Computed values

At the transition-state theory on HSE06-D3(BJ)//r2SCAN+rVV10 level, the etch step (*Si)GeF3 + HF(g) → *SiH + GeF4(g) (HF breaking the last Ge-Si back bond; once the site has reacted with 2 F2; Ge in place of the reacting Si atom) on Si(100)-(2×1), with one F on each dimer atom (1.18 nm² cell) (remark: r2SCAN+rVV10 missed its lab check on barriers) shows a log10 of the rate in s⁻¹ at which a free site reacts over the barrier with the gas at 1 Torr, 25 °C of -28.7, a log10 of the rate in s⁻¹ at which a free site reacts over the barrier with the gas at 1 Torr, 250 °C of -15.2, a log10 of the rate in s⁻¹ at which a free site reacts over the barrier with the gas at 1 Torr, 600 °C of -7.9, a common logarithm of the elementary-step rate constant in s⁻¹ at 25 °C, referenced to the adsorbed state of -22.8 and a common logarithm of the elementary-step rate constant in s⁻¹ at 250 °C, referenced to the adsorbed state of -7.6.